Within PBEsol, Y4RuNi3 (I4/mmm) (I4/mmm order with 42% unlike pairs) is found to have a volume per atom of 18.6 Å^3/atom.